HSE06, as a correction to r2SCAN+rVV10 gives SnGa$_4$Sb$_2$Se(100) surface (I$\bar{4}$2m, #121) (remark: about 0.4 eV more on a face of like energy) an ionisation energy by HSE06 of 4.43 eV and an electron affinity by HSE06 of 3.77 eV.

DFT-r2SCAN gives ZrSnF6 (P2/c) a density of 4.81 g/cm³, an energy above competing phases of -5 meV/atom and a cohesive energy of 5.21 eV/atom. Measurements on ZrSnF6 (phase not stated) find a density of 4.21 g/cm³ (298 K).